Q: What does PBEsol+D3(BJ) give for PbZn3Se4 (space group R3m)?
A: The hole conductivity effective mass (directional harmonic mean) is 0.533 m0.

Q: What does GGA-PBEsol give for Zn6S3TeSe2 (space group C2)?
A: The hole conductivity effective mass (directional harmonic mean) is 0.273 m0, the shear modulus (VRH average) is 30.21 GPa, the Young's modulus (Voigt–Reuss–Hill average) is 78.91 GPa, the highest Γ-point phonon frequency of the simulation cell is 301.5 cm-1, the energy relative to the composition-weighted average of Zn2STe and Zn2SSe in their P-4m2 forms is 3.364 meV per atom and the Hill-averaged Poisson ratio is 0.306.

Task: estimate the BEEF-vdW result for Sn2NiF6 (space group P-3) (remark: doubtful).
Answer: hole conductivity effective mass (directional harmonic mean) 4.209 m0

Q: What does PBEsol+U give for Ca2Bi2O7 (space group P-1) (remark: doubtful)?
A: The hole conductivity effective mass (directional harmonic mean) is 3.231 m0.

Q: What does LDA (VWN) give for RbBrCl2 (space group R-3m)?
A: The hole conductivity effective mass (directional harmonic mean) is 1.753 m0.

Task: estimate the r2SCAN+rVV10 result for Rb2NaAsBr2Cl4 (space group I4/mmm) (remark: doubtful).
Answer: hole conductivity effective mass (directional harmonic mean) 2.303 m0

Q: What does r2SCAN+rVV10 give for ordered MoS1.5Te0.5 (space group Pm)?
A: The hole conductivity effective mass (directional harmonic mean) is 0.954 m0.

Q: What does r2SCAN+D3(BJ) give for LaSe2Cl2 (space group C2/m) (remark: doubtful: the gap is so narrow that the bands may be inverted)?
A: The hole conductivity effective mass (directional harmonic mean) is 5.415 m0.

Task: estimate the mTASK result for Pb3SSeTe (space group P3m1).
Answer: hole conductivity effective mass (directional harmonic mean) 0.604 m0

Q: What does GGA-PBEsol give for InAl2P2N (space group Imm2)?
A: The hole conductivity effective mass (directional harmonic mean) is 0.504 m0, the shear modulus (VRH average) is 48.95 GPa, the Young's modulus (Voigt–Reuss–Hill average) is 126.2 GPa, the Hill-averaged Poisson ratio is 0.289 and the HV (empirical estimate) is 7.392 GPa.

Task: estimate the GGA-PBEsol result for RbNa2TeF (space group P4/mmm).
Answer: hole conductivity effective mass (directional harmonic mean) 0.647 m0, shear modulus (VRH average) 14.10 GPa, Young's modulus (Voigt–Reuss–Hill average) 35.78 GPa, elastic tensor component C11 41.21 GPa and elastic tensor component C12 27.26 GPa

Task: estimate the r2SCAN+D3(BJ) result for ordered HfS0.25Se1.75 (space group P3m1).
Answer: hole conductivity effective mass (directional harmonic mean) 0.289 m0

Q: What does r²SCAN give for Mo3S3SeTe2 (space group Cm)?
A: The hole conductivity effective mass (directional harmonic mean) is 0.987 m0.

Q: What does r²SCAN give for Y3TaSe7 (space group Cmcm) (remark: doubtful)?
A: The hole conductivity effective mass (directional harmonic mean) is 0.710 m0.

Q: What does mBJ give for Ba2ScVO6 (space group Fm-3m) (remark: doubtful)?
A: The hole conductivity effective mass (directional harmonic mean) is 1.611 m0.

Task: estimate the r2SCAN+rVV10 result for ordered PbSnSe1.5Te0.5 (space group Cm) (remark: doubtful: the gap is so narrow that the bands may be inverted).
Answer: hole conductivity effective mass (directional harmonic mean) 0.111 m0

Q: What does r²SCAN give for ordered BeS0.5Se0.5 (space group I-42d)?
A: The hole conductivity effective mass (directional harmonic mean) is 0.570 m0, the shear modulus (VRH average) is 62.46 GPa, the Young's modulus (Voigt–Reuss–Hill average) is 151.7 GPa, the elastic tensor component C11 is 148.5 GPa and the elastic tensor component C12 is 58.38 GPa.

Q: What does HSE give for Au2Ga2SeTe3 (space group C2) (remark: doubtful: the gap is so narrow that the bands may be inverted)?
A: The hole conductivity effective mass (directional harmonic mean) is 0.062 m0.

Task: estimate the LDA result for CsLaTe2 (space group R3m).
Answer: hole conductivity effective mass (directional harmonic mean) 0.587 m0

Task: estimate the r²SCAN result for Rb2AlH5 (space group P4/mmm).
Answer: hole conductivity effective mass (directional harmonic mean) 1.025 m0

Task: estimate the r2SCAN+rVV10 result for NaAlGeO4 (space group I-4) (remark: doubtful).
Answer: hole conductivity effective mass (directional harmonic mean) 2.993 m0

Task: estimate the vdW-DF-cx result for NaCuInGaTe4 (space group I-4).
Answer: hole conductivity effective mass (directional harmonic mean) 0.174 m0

Q: What does r2SCAN+rVV10 give for ordered FrMnBr0.5Cl2.5 (space group Amm2) (remark: not the ground state; doubtful)?
A: The hole conductivity effective mass (directional harmonic mean) is 1.621 m0.

Q: What does N12 give for NaGeP (space group R3m)?
A: The hole conductivity effective mass (directional harmonic mean) is 0.437 m0, the shear modulus (VRH average) is 28.25 GPa, the Young's modulus (Voigt–Reuss–Hill average) is 69.27 GPa, the elastic tensor component C11 is 112.6 GPa and the elastic tensor component C12 is 22.42 GPa.

Task: estimate the HSE12 result for ordered Sn0.1Si0.7Ge0.2 (space group Cm).
Answer: hole conductivity effective mass (directional harmonic mean) 0.207 m0 and energy relative to the composition-weighted average of SnGe9 and SnSi9 in their Imm2 forms 9.935 meV per atom

Task: estimate the GGA-PBEsol result for IrPTe (space group P213).
Answer: hole conductivity effective mass (directional harmonic mean) 0.343 m0, shear modulus (VRH average) 107.2 GPa, Young's modulus (Voigt–Reuss–Hill average) 267.0 GPa, elastic tensor component C11 363.2 GPa, elastic tensor component C12 80.36 GPa and elastic tensor component C44 88.97 GPa

Q: What does mTASK give for ordered Ga0.75In0.25P0.75Sb0.25 (space group Amm2)?
A: The hole conductivity effective mass (directional harmonic mean) is 0.178 m0.

Task: estimate the GGA-PBEsol result for Al3As2Sb (space group I-4m2).
Answer: hole conductivity effective mass (directional harmonic mean) 0.208 m0, shear modulus (VRH average) 34.95 GPa, Young's modulus (Voigt–Reuss–Hill average) 88.91 GPa, elastic tensor component C11 119.1 GPa and elastic tensor component C12 27.56 GPa

Task: estimate the r²SCAN result for SrSnSO6 (space group P312) (remark: doubtful).
Answer: hole conductivity effective mass (directional harmonic mean) 4.586 m0

Task: estimate the SOGGA result for ordered In0.2Al0.8P (space group R3m).
Answer: hole conductivity effective mass (directional harmonic mean) 0.362 m0

Task: estimate the GGA-PBEsol result for ordered Ba0.5Sr1.5H3Br (space group Cm).
Answer: hole conductivity effective mass (directional harmonic mean) 0.297 m0, shear modulus (VRH average) 21.92 GPa, Young's modulus (Voigt–Reuss–Hill average) 54.97 GPa, highest Γ-point phonon frequency of the simulation cell 1033 cm-1, energy relative to the composition-weighted average of Ba2H3Br and Sr2H3Br in their P-3m1 forms 6.345 meV per atom and Hill-averaged Poisson ratio 0.254

Task: estimate the GGA-PBEsol result for Ca2ScAuO6 (space group Fm-3m) (remark: doubtful).
Answer: hole conductivity effective mass (directional harmonic mean) 1.967 m0